Calculated properties

Task: estimate the PET-OMat-S (machine-learned potential) result for monoclinic Ga₆Cd₂ZnHf₃ in C2/m.
Answer: K0 92 GPa

Task: estimate the PET-OMat-S (machine-learned potential) result for trigonal MgPb₂S₃ in P-3m1.
Answer: K0 57 GPa

Task: estimate the GGA-PBEsol result for monoclinic CuMgKS₂ in P2/c.
Answer: K0 25 GPa

Task: estimate the MACE-MPA-0+D3(BJ) (machine-learned potential) result for monoclinic ScSb₃STe₅ in Pm.
Answer: K0 29 GPa

Task: estimate the HSE06 hybrid DFT result for K2AuF in R-3m.
Answer: K0 18 GPa

Task: estimate the PET-OMat-S (machine-learned potential) result for orthorhombic Ru₂WTi in Cmcm.
Answer: K0 245 GPa

Task: estimate the MACE-MPA-0 (machine-learned potential) result for TaCo3S4 in P-43m (remark: not the ground state).
Answer: K0 64 GPa

Task: estimate the MACE-MPA-0 (machine-learned potential) result for tetragonal TaTiMg in P4/nmm.
Answer: K0 73 GPa

Q: What does GGA-PBEsol give for YLuNb2O8 in Cm?
A: The K0 is 150 GPa.

Task: estimate the MACE-MPA-0 (machine-learned potential) result for monoclinic AgCu₂Ba₃O₆ in C2/m.
Answer: K0 87 GPa

Task: estimate the GGA-PBEsol result for tetragonal PtRh₂YB in P4/mmm.
Answer: K0 203 GPa

Task: estimate the GGA-PBEsol result for tetragonal Sn₂RuNiLa in I-4m2.
Answer: K0 105 GPa

Task: estimate the GGA-PBEsol result for monoclinic Pb₅Se₇ in C2/m.
Answer: K0 38 GPa

Task: estimate the PET-MAD-S 1.6 (machine-learned potential) result for BeZnGeTe4 in I-4.
Answer: K0 36 GPa

Task: estimate the PET-MAD-S 1.6 (machine-learned potential) result for TaIrSi in F-43m.
Answer: K0 208 GPa

Q: What does GGA-PBEsol give for cubic HgRa₂SeO₆ in Fm-3m?
A: The K0 is 111 GPa.

Task: estimate the GGA-PBEsol result for tetragonal Al₃Rh₄Ti in I4/mmm.
Answer: K0 213 GPa

Q: What does GGA-PBEsol give for InSbTeO6 in P312?
A: The K0 is 56 GPa.

Task: estimate the PET-OMAD-S (machine-learned potential) result for orthorhombic ZnLu₂Sb in Amm2.
Answer: K0 70 GPa

Task: estimate the GGA-PBEsol result for orthorhombic MnNbTa in Ima2.
Answer: K0 214 GPa

Q: What does HSE06 hybrid DFT give for ScZn2Ge in P4/mmm?
A: The K0 is 84 GPa.

Task: estimate the PET-OMat-S (machine-learned potential) result for Cu2ScAlS4 in I-42m.
Answer: K0 76 GPa

Q: What does HSE06 hybrid DFT give for orthorhombic MoIrRuNb in Pmmm?
A: The K0 is 300 GPa.

When GaSb (F-43m) is measured, the bulk modulus is 56.5 GPa.
Task: estimate the GGA-PBEsol result for GaSb.
Answer: K0 52 GPa